Formula, Case, Functional, Remark, Result
SiH3CH3 adsorbed on Sc/Si-terminated ScSi(010) (axes c < a < b), -, rev-vdW-DF2, this method missed its lab check, "ΔE_ads (negative for stable adsorption) -1.10 eV; E_form (ref. CH₄(g), SiH₄(g), H₂(g)) -0.85 eV"
Si(110) covered with hydrogen except at the reacting site, "band of the Si-H stretch of SiH bonded to three Si (2 modes per cell) at the reacting site after the step SiH2Cl2(g) → SiH2Cl* + Cl* (at two bonded surface atoms (bare Si and bare Si)), A_cell = 1.3 nm²", DFT (PBEsol), the product may have lower forms, average length of the bonds undergoing the stretching vibration 1.506 angstrom
the gas-phase dissociative ionization e⁻ + InH2(NEtMe) → InH2⁺ + NEtMe + 2 e⁻, -, B2GP-PLYP-D3(BJ)//ωB97X-D3(BJ), not checked against measurements, thermodynamic energy threshold E_thr at 0 K 9.39 eV
gaseous InCl2(OMe), name: dichloro(methoxo)indium, PBE0-D3(BJ)//ωB97X-D3(BJ), not checked against measurements, VIE 10.21 eV; adiabatic ionisation energy 9.37 eV; EA_vert 0.90 eV; adiabatic electron affinity (AEA) 2.13 eV; VDE of the anion 3.30 eV
"initially bare amorphous Al2O3, after adsorbing 2.7 HF per nm²", 1.11 nm² cell, rev-vdW-DF2//r²SCAN+rVV10, "a rebuilt layer, which a real surface needn't reach; one patch of a glass that a learned potential made", "change in vacuum level on surface modification, aligned to the potential in the slab interior 0.61 eV"
nitrogen at the coincidence-lattice interface of iridium (111) with the titanium-terminated (111) face of TiN, "most stable interstitial configuration, interfacial area of 1.02 nm² per solute, 16:13 surface-cell matching, rotated 13.9°, strains of 0.8% and 0.8% applied to TiN", r2SCAN meta-GGA, "not checked against measurements; an idealized interface, with no sites tried inside the TiN", E_seg vs. interstitial solute in bulk Ir (E_seg < 0: segregation favored) -2.58 eV
H interstitial near where Al₂O₃ meets the (0001) face of GaN, "3.7 Å into amorphous Al₂O₃ from interface 1, Ga face (0001) of GaN against Al₂O₃, bonded to 1 O at charge +1 and to 1 Al at charge -1", r2SCAN meta-GGA, one site in one model; a metastable level in HSE06; the same calculation in HSE06 missed its lab check, 0/-1 CTL relative to the GaN VBM 0.54 eV
Hf(OiPr)4 adsorbed on β-Si3N4(0001) with 6.0 F and 6.0 NH per nm², "coverage 0.67 × 10¹⁴ cm⁻², molecular state", r²SCAN+rVV10, -, "adsorbate charge state from Bader charge analysis (net charge, electron gain negative) 0.04 e; vacuum energy level shift on adsorption -0.56 eV"
V_O in a-In-Zn-O (In:Zn = 2:1), "number of atoms: 168, sample index: 2", HISS, a learned potential made the glass; not checked against measurements, "+2/0 transition level depth below the conduction band edge, from the global-minimum site of each charge state -0.56 eV"
adsorbed cyclo[C(C(CH)(CH₃))CHCHC(CH₃)CHCH] on the Ru(101̄1) surface, -, rev-vdW-DF2, -, sum of net atomic Bader charges over the adsorbate -0.73 e; work function change upon adsorption at one adsorbate per 1.59 nm² -0.78 eV; maximum harmonic vibrational wavenumber of the adsorbate 3047 cm-1
SiO₂ on polar 4H-SiC surfaces, Si atom (bonded to 1 H at 1.49 Å and 3 C at 1.85 to 1.88 Å; bonded to the added H; 0.9 Å into the 4H-SiC from the interface at the Si face (0001) of 4H-SiC) at interstitial H (charge -1; 0.6 Å into the amorphous SiO2 from the interface at the Si face (0001) of 4H-SiC) in a stack, HSE06 hybrid DFT, one small model of the interface, ground-state IAO charge of Si 0.92 e
the reaction SiH3I* → SiH3* + I* on Ni-terminated δ-Ni2Si(100) (axes b < a < c), -, harmonic transition-state theory on rev-vdW-DF2, this method missed its lab check on barriers; it probably has a faster way to split, "log10 k_f(200 °C) in s⁻¹ 9.5; log10 k_f(300 °C) in s⁻¹ 10.1; log10 k_f(400 °C) in s⁻¹ 10.5; log10 of the reverse rate constant in s⁻¹ at 300 °C, per site at unit coverages 2.8; log10 of the reaction probability per gas-surface collision at 300 °C 0.0"
Si at the Σ3 (112)[1-10] symmetric tilt grain boundary in bcc W, "substituting for W 1.4 Å from the boundary plane, one solute atom per 0.74 nm²", r2SCAN meta-GGA, this method missed its lab check, "solute binding energy relative to a substitutional site in bulk W, negative if bound -0.41 eV"
EI fragmentation Se(SH)₂ + e⁻ → [SH]⁺ + Se(SH) + 2e⁻ (gas phase), -, B2GP-PLYP-D3(BJ)//ωB97X-D3(BJ), not checked against measurements, thermodynamic energy threshold E_thr at 0 K 12.38 eV
reaction AlH3(N(CH3)3)* → AlH2(N(CH3)3)* + H* on Al/Ni-terminated NiAl(110) precovered with 1.2 acac per nm², "1.64 nm² cell, acac: acetylacetonate", RPBE//rev-vdW-DF2, -, activation energy from the adsorbed reactant 0.19 eV; E_TS relative to the gas-phase reactant -0.72 eV
a-InGaZnO (In:Ga:Zn = 1:2:1), "In atom (bonded to 6 O at 2.07 to 2.33 Å), non-defective cell, melt-quench realization 1", r2SCAN meta-GGA, "such values missed their lab check, which had only other elements; a learned potential made the glass; the sign means little, as η is near 1", ¹¹⁵In quadrupole coupling C_Q (eQV_zz/h) 163 MHz; quadrupolar asymmetry 0.91